Calculated properties

vanadium(II) selenide (VSe) (Cmcm, No. 63); GGA-PBE; maximum spin magnetic moment on a single atom 2.125 Bohr magnetons
lead calcium hafnium oxide (PbCaHf2O6) (P4/mmm, No. 123); GGA-PBEsol (remark: without LO-TO splitting); highest Γ-point phonon frequency 855 cm-1